DFT results

monoclinic HfO2(010) between TiN(001) electrodes with 3.7 more O per nm², Ti atom (bonded to 6 N at 1.84 to 2.40 Å; bonded to the added N; 0.3 Å outside the electrode's outer plane) at N on O's site (2.1 Å into the monoclinic HfO2(010) from the electrode's outer plane) in a stack by r2SCAN ΔSCF (remark: atoms' shifts narrowly missed their lab check; one small model of the interface) -> E_B(Ti 2p, with defect) − E_B(Ti 2p, same atom without defect) 0.09 eV